Simulation summary

Q: What does DFT-PBE give for Rb₂TiF₆ (P3̄m1)?
A: The GH is 8.97 GPa, the VRH-averaged elastic modulus E is 23.59 GPa, the stiffness matrix element C11 is 43.00 GPa, the stiffness matrix element C12 is 16.51 GPa and the stiffness matrix element C13 is 11.34 GPa.